DFT (LDA) predicts that B3 AlSb (110) (d_slab = 6.5 Å) has a work function Φ of 5.2 eV. As measured, it has a work function of 4.86 eV (single crystal, (110) face, 300 K).
DFT (PBE) predicts that CdGe2Li2Si (11-20) (R3m, #160) (d_slab = 8.7 Å) (remark: doubtful) has a work function Φ of 3.7 eV.
DFT (r2SCAN) gives BFeNi (010) (Ima2, #46) (d_slab = 5.0 Å) a work function Φ of 3.8 eV.
DFT (PBEsol) gives the (110) surface of VFe2Co (P4/mmm) (6.1 Å film) (remark: doubtful) a work function Φ of 4.9 eV.
DFT (PBE) gives hcp Sc (0001) (P63/mmc, #194) (d_slab = 5.1 Å) a work function Φ of 3.5 eV. In the lab, Sc (hcp, P63/mmc) shows a work function of 3.5 eV.
DFT (PBE) predicts that a (010) thin film of GeSiW (~8 Å thick ({001} of the parent tetragonal lattice), outermost Ge replaced by Ta) has a work function Φ of 3.5 eV.
rev-vdW-DF2 gives a sheet of NbWS4 (Cm) (1 layer) a work function Φ of 6.1 eV.
PBE+D3 predicts that 4H-Cu (0001) (d_slab = 4.2 Å) has a work function Φ of 4.8 eV. When Cu (Fm-3m) is measured, the work function is 4.7 eV (photoelectric).
r2SCAN+rVV10 predicts that N3Ti2V (001) (I4/mmm, #139) (d_slab = 12.5 Å) has a work function Φ of 3.1 eV.
rev-vdW-DF2 gives AuPd (110) (Pm-3m, #221) (d_slab = 6.8 Å) a work function Φ of 5.6 eV.
DFT (r2SCAN) gives In substituting for W in a sheet of WSeTe (1 in 12) a work function Φ of 4.7 eV.
DFT (PBEsol) predicts that the (11-20) surface of VN (P63mc) (8.9 Å film) has a work function Φ of 4.0 eV. Experiment gives VN (Fm-3m) a work function of 3.56 eV.
DFT (LDA) gives orthorhombic Ag3Sn (100) (d_slab = 9.6 Å) a work function Φ of 4.9 eV.
DFT (r2SCAN) gives GePd2Si (010) (Pmc21, #26) (d_slab = 12.5 Å) a work function Φ of 4.3 eV.
DFT (LDA) predicts that a freestanding sheet of PSb4Te5 (two solute atoms far from each other) (remark: doubtful) has a work function Φ of 5.4 eV.
rSCAN gives a (0001) thin film of Bi (around 8 angstroms thick, outermost bismuth swapped out for antimony) (remark: doubtful) a work function Φ of 4.9 eV.
r2SCAN+rVV10 gives a sheet of SnMoS4 (Pmmn) (1 layer) a work function Φ of 6.1 eV.
WC predicts that alpha-W (110) (d_slab = 4.5 Å) has a work function Φ of 4.7 eV. Measurements on it find a work function of 5.25 eV (bcc, single crystal, (110) face, field emission retarding potential).
PBEsol+D3 predicts that beta′-AgMg (110) (d_slab = 9.3 Å) has a work function Φ of 4.0 eV.
r2SCAN+D3(BJ) gives a (001) thin film of Ag2Mg (approximately 10 Å in thickness, {0001}-oriented in the parent hexagonal frame, mercury in place of the outermost silver) (remark: doubtful: the cells may differ in a second way, such as a distortion that only some of them made, so their differences needn't come from the stated change) a work function Φ of 4.0 eV.
DFT (PBEsol) predicts that GeSi3 (100) (C2, #5) (d_slab = 13.5 Å, hydrogen termination) has a work function Φ of 4.1 eV.
DFT (PBE) gives the (11-20) surface of rhombohedral Sb (R-3m) (8.8 Å film) a work function Φ of 4.3 eV. When Sb (R-3m) is measured, the work function is 4.55 eV (polycrystal, preferred literature value).
DFT (PBE) gives a (010) thin film of MnNb (thickness ≈ 11 Å, indexed as {110} in the underlying cubic cell, Fe substituted for the outermost Mn) a work function Φ of 4.2 eV.
DFT (PBEsol) gives NiPtSi2 (010) (Pmc21, #26) (d_slab = 11.6 Å) a work function Φ of 4.8 eV.
DFT (PBEsol) gives CHf2O (10-10) (R-3m, #166) (d_slab = 4.7 Å) a work function Φ of 3.9 eV.
DFT (PBE) predicts that MnNiP (010) (Pnma, #62) (d_slab = 3.4 Å) has a work function Φ of 4.4 eV.
DFT (LDA) predicts that a freestanding sheet of 2H-Br2La (1 monolayer) has a work function Φ of 4.3 eV.
DFT (PBE) predicts that BaSi (001) (Cmcm, #63) (d_slab = 4.1 Å) has a work function Φ of 2.2 eV.
DFT (LDA) predicts that a freestanding sheet of Te2Zr (P-3m1, #164) (2-layer) has a work function Φ of 5.2 eV.
AM05 gives the (111) surface of fluorite-type PtSn2 (Fm-3m) (7.4 Å film) a work function Φ of 4.2 eV.
rVV10 gives the (10-10) surface of Ti2Ga (P63/mmc) (15.5 Å film) a work function Φ of 4.1 eV.
DFT (PBE) predicts that the (010) surface of TiSi (Cmmm) (12.6 Å film) has a work function Φ of 3.6 eV.